DFT results

When Fe2Rb3S4 (Pnma) is calculated with r2SCAN+rVV10, the average on-site IFC (Rb) is 35 N/m, the average on-site IFC (Fe) is 159 N/m and the average on-site IFC (S) is 106 N/m. We ran r2SCAN + SOC on valence-band holes in cesium diuranate (C2/m) (remark: The undoped crystal's own electrons and holes change the coefficient by 10 μV/K or more up to 10¹⁸ per cm³ at 900 K, and the second set's often at heavier doping and lower temperature too. Those values hang on the gap, and on giving electrons and holes the same relaxation time. r2SCAN usually makes a gap too narrow. HSE06 gives these bands a gap of 2.96 eV) and found that its maximum PF/τ at 300 K is 6.8 ×10¹⁰ W/(m K² s), its maximum PF/τ at 600 K is 13 ×10¹⁰ W/(m K² s) and its maximum PF/τ at 900 K is 17 ×10¹⁰ W/(m K² s). We ran r²SCAN on B2Ir3Pu (P6/mmm) and found that its density of states at the Fermi level with spin-orbit coupling is 0.66 per eV per atom. We ran r²SCAN on ClFOPb2 (Cmme) (absolute temperature 300 K) and found that its intragranular κ_lat along the a axis (grain size 100 nm) is 1.9 W m⁻¹ K⁻¹, its lattice thermal conductivity along the b axis within a single 100 nm grain is 0.70 W m⁻¹ K⁻¹ and its single-grain lattice thermal conductivity κl (c axis, 100 nm grain) is 1.2 W m⁻¹ K⁻¹. When CuCoAs2O7 (P1) is calculated with r2SCAN+U and HSE06 (remark: signs depend on the cell's orientation), the piezo constant e21 is 0.14 C m⁻², the piezo constant e22 is 0.31 C m⁻², the piezo constant e23 is 0.30 C m⁻², the piezo constant e24 is -0.21 C m⁻², the piezo constant e25 is 0.27 C m⁻² and the piezo constant e26 is 0.02 C m⁻². When As2Ba2CoO8 (P-1) is calculated with r2SCAN+U, the average on-site IFC (Ba) is 89 N/m, the average on-site IFC (Co) is 186 N/m, the average on-site IFC (As) is 787 N/m and the average on-site IFC (O) is 238 N/m. We ran r²SCAN on AsCaSbSrZn (Cmc2_1) and found that its powder d_eff is 11.9 pm/V, its maximum SHG coefficient d for parallel pump and harmonic polarizations is 28.1 pm/V and its Miller coefficient is 0.018 pm/V. We ran r²SCAN on ScNbIr2Bi2 (Pmn21) and found that its RMS atomic displacement (Ir, a axis, 298 K) is 0.066 angstrom, its RMS atomic displacement (Ir, b axis, 298 K) is 0.066 angstrom, its r.m.s. amplitude of thermal vibration of Ir along the c-axis at T = 298 K is 0.065 angstrom, its RMS atomic displacement (Bi, a axis, 298 K) is 0.067 angstrom, its RMS atomic displacement (Bi, b axis, 298 K) is 0.068 angstrom and its r.m.s. amplitude of thermal vibration of Bi along the c-axis at T = 298 K is 0.066 angstrom.